First-principles data

near-interface In vacancy at Al2O3 on cation-terminated In0.5Ga0.5As(001), 6.4 Å into the In0.5Ga0.5As from interface 2, the lower cation-terminated (001) face of In0.5Ga0.5As against Al2O3, at a site bonded to 4 As
functional: HSE06 hybrid DFT
remark: one site in one model; a metastable level; the defect moves or rebonds away from this site; this method missed its lab check
ε(0/-1) − E_VBM, In0.5Ga0.5As: 0.30 eV
EC − Et (0/-1, In0.5Ga0.5As): 0.22 eV
thermodynamic transition level ε(0/-1) relative to the valence band maximum of amorphous Al2O3: 2.19 eV
thermodynamic transition level (0/-1), energy below the conduction band minimum of amorphous Al2O3: 3.24 eV